Calculated properties

Ge₅Sb₃ (space group Pm3̄m, No. 221)
functional: HSE06
remark: doubtful: the cell and its end members may not have kept one structure
mixing enthalpy (reference states: Sb and Ge, both in space group R3̄m): 86.58 meV atom⁻¹